First-principles data

With optB88-vdW//r2SCAN+rVV10, we obtain for the reaction Si-H* + GeCl4 → Si-GeCl3* + HCl on H/Si0.5Ge0.5(100)-(2×1) (two H per dimer, one on each atom) (1.22 nm² periodic slab model) (remark: r2SCAN+rVV10 missed its lab check on barriers; one random arrangement of the alloy; other bonds change too) an activation energy from the adsorbed state of 1.45 eV and a transition-state level, with the zero of energy at the separated reactants of 0.98 eV.
With RPBE//r2SCAN+rVV10, we obtain for the reaction Ru(dmbd)(CO)3 → C9H9O3Ru* + H* (by C-H scission; Ru(dmbd)(CO)3 = tricarbonyl(2,3-dimethylbutadiene)ruthenium) on bare TiC(100) slab (1.21 nm² periodic slab model) (remark: r2SCAN+rVV10 missed its lab check on barriers) an activation energy from the adsorbed state of 1.69 eV and a transition-state level, with the zero of energy at the separated reactants of 2.25 eV.
Calculations on the reaction O-H* + Cu(hfac)2 → O-Cu(hfac)* + Hhfac (Cu(hfac)2 = bis(hexafluoroacetylacetonato)copper) at a full inhibitor layer of (dimethylamino)trimethylsilane (bound by SiMe3(NMe2) + H* → SiC3H9* + C2H7N; 2.8 per nm²) on amorphous SiO2 with 4.1×10¹⁴ OH/cm² (1.45 nm² periodic slab model) with HSE06-D3(BJ)//r2SCAN+rVV10 (remark: not checked against measurements; crowded by its periodic images; one patch of a glass that a learned potential made; the slab has a lower form) yield an activation energy from the adsorbed state of 2.41 eV.
Calculations on the reaction Ir(acac)3 → C15H20IrO6* + H* (by C-H scission; Ir(acac)3 = tris(acetylacetonato)iridium) on clean (0001) facet of Ru (1.57 nm² periodic slab model) with r2SCAN+rVV10 (remark: this method missed its lab check on barriers; crowded by its periodic images; the adsorbed molecule has a nearly broken bond) yield an activation energy from the adsorbed state of 1.23 eV.
Calculations on the reaction HfCp(OMe)3 → C8H13HfO3* + H* (by C-H scission, on the surface's metal atoms; HfCp(OMe)3 = (cyclopentadienyl)trimethoxohafnium) on clean distorted cubic-phase TaN(100) (1.54 nm² periodic slab model) with rev-vdW-DF2//r2SCAN+rVV10 (remark: r2SCAN+rVV10 missed its lab check on barriers; a structure isn't fully relaxed; its electronic state is in doubt; the ideal slab's distortion is peculiar to this cell) yield an activation energy from the adsorbed state of 1.29 eV and a transition-state level, with the zero of energy at the separated reactants of -2.63 eV.
With optB88-vdW//r2SCAN+rVV10, we obtain for the reaction C6H4N3* + H* → benzotriazole at a full inhibitor layer of benzotriazole (bound by benzotriazole + OH* → C6H4N3* + H2O; 4.2 per nm²) on amorphous HfO2 with 6.7×10¹⁴ OH/cm² (1.19 nm² periodic slab model) (remark: r2SCAN+rVV10 missed its lab check on layers' densities and losses; one patch of a glass that a learned potential made) an activation energy (E_act) of 0.36 eV, a reaction energy to the adsorbed products of 0.07 eV, a reaction energy to the separated products of 1.45 eV and a desorption energy E_des of the gas-phase product of 1.38 eV.
Calculations on the reaction O-H* + Ru(PhEt)(Et-chd) → O-Ru(PhEt)(Et-chd·H)* (Ru(PhEt)(Et-chd) = (1-ethyl-1,4-cyclohexadiene)(ethylbenzene)ruthenium) on OH-covered wurtzite CoO(0001) (5.7 bridging OH/nm²) as a model for the native oxide on Co (1.40 nm² periodic slab model) with r2SCAN+rVV10 (remark: this method missed its lab check on barriers; a lower path may exist; crowded by its periodic images) yield an activation energy from the adsorbed state of 1.45 eV and a transition-state level, with the zero of energy at the separated reactants of 0.38 eV.
Calculations on the reaction O-H* + Mo(PhEt)2 → O-Mo(PhEt)(PhEt·H)* (Mo(PhEt)2 = bis(ethylbenzene)molybdenum) on β-Si3N4(0001) with 6.0 OH and 6.0 NH per nm² (1.50 nm² cell) with r2SCAN+rVV10 (remark: this method missed its lab check on barriers; a lower path may exist; the slab has a lower form) yield an activation energy from the adsorbed state of 1.54 eV and a transition-state level, with the zero of energy at the separated reactants of 0.61 eV.
With rev-vdW-DF2//r2SCAN+rVV10, we obtain for the reaction MoO2Br* + H2 → (MoO2Br·H2)* (with its H-H bond parted) on native Mo oxide modelled as amorphous MoO3 at an OH density of 4.1 nm⁻², after the reaction O-H* + MoO2Br2 → O-MoO2Br* + HBr (1.46 nm² periodic slab model) (remark: not checked against measurements; a structure isn't fully relaxed; one patch of a glass that a learned potential made; the path was followed in a higher electronic state; the precursor's own reaction is doubtful) an activation energy from the adsorbed state of 1.68 eV and a transition-state level, with the zero of energy at the separated reactants of 1.62 eV.
With rev-vdW-DF2//r2SCAN+rVV10, we obtain for the reaction C5H13O3Si* + H2 → C5H14O3Si + H* at a full inhibitor layer of trimethoxy(propyl)silane (bound by Si(nPr)(OMe)3 + H* → SiC5H13O2* + CH4O; 2.0 per nm²) on a-WO3 with 4.1 OH/nm² (W native oxide model) (1.46 nm² periodic slab model) (remark: r2SCAN+rVV10 missed its lab check on layers' densities and losses; one patch of a glass that a learned potential made; the adsorbed and transition states count from slightly different forms of the surface; the reference surface relaxed to a lower form) an activation energy from the adsorbed state of 2.04 eV.
With rev-vdW-DF2//r2SCAN+rVV10, we obtain for the reaction Y(MeCp)3 → C18H20Y* + H* (by C-H scission, with the H going to the surface's N; Y(MeCp)3 = tris(methylcyclopentadienyl)yttrium) on bare TiN(100) slab (1.16 nm² periodic slab model) (remark: r2SCAN+rVV10 missed its lab check on barriers) an activation energy from the adsorbed state of 1.13 eV and a transition-state level, with the zero of energy at the separated reactants of 0.21 eV.
Calculations on the reaction HfCp(NMe2)3 → C11H22HfN3* + H* (by C-H scission; HfCp(NMe2)3 = (cyclopentadienyl)tris(dimethylamido)hafnium) on clean (111) facet of Ir (1.02 nm² periodic slab model) with rev-vdW-DF2//r2SCAN+rVV10 (remark: r2SCAN+rVV10 missed its lab check on barriers; crowded by its periodic images; the adsorbed molecule has a nearly broken bond) yield an activation energy from the adsorbed state of 1.01 eV.
With RPBE//r2SCAN+rVV10, we obtain for the reaction C4H9S* + H2O → BuSH + OH* at a full inhibitor layer of butanethiol (bound by BuSH → C4H9S* + ½ H2; 5.4 per nm²) on clean (111) facet of Pt (1.67 nm² periodic slab model) (remark: r2SCAN+rVV10 missed its lab check on layers' densities and losses; the reference surface relaxed to a lower form) an activation energy from the adsorbed state of 2.03 eV, a transition-state level, with the zero of energy at the separated reactants of 2.64 eV, a reaction energy before product desorption, relative to the separated reactants of 2.77 eV, a reaction energy including product desorption, relative to the separated reactants of 0.64 eV and a desorption energy E_des of the gas-phase product of -2.13 eV.
With rev-vdW-DF2//r2SCAN+rVV10, we obtain for the reaction Mo(CO)6 → MoC5O5* + CO* on adsorbate-free (010) face of NiSi (Miller indices referred to the Pnma cell with b shortest) (1.13 nm² periodic slab model) (remark: r2SCAN+rVV10 missed its lab check on barriers; the slab has a lower form) an activation energy from the adsorbed state of 0.97 eV and a transition-state level, with the zero of energy at the separated reactants of -0.10 eV.
With rev-vdW-DF2//r2SCAN+rVV10, we obtain for the reaction MoCl5 → MoCl4* + Cl* at a full inhibitor layer of butanal (bound by butanal → C4H7O* + ½ H2; 6.1 per nm²) on clean (0001) facet of Co (1.47 nm² periodic slab model) (remark: not checked against measurements; an unconfirmed saddle; the adsorbed precursor is ionized, so this holds only at about one per cell; the inhibitors move aside, over an unknown barrier) an activation energy from the adsorbed state of 2.32 eV.
Calculations on the reaction RuCp2 → Ru(C5H5)* + C5H5* (opening one of the surface's Si-Si bonds; RuCp2 = bis(cyclopentadienyl)ruthenium) on Si(110), with one H on each top Si atom (1.25 nm² cell) with ωB97M-V//r2SCAN+rVV10 (remark: r2SCAN+rVV10 missed its lab check on barriers; from a constrained structure, not a true saddle) yield an activation energy from the adsorbed state of 3.78 eV and a transition-state level, with the zero of energy at the separated reactants of 3.26 eV.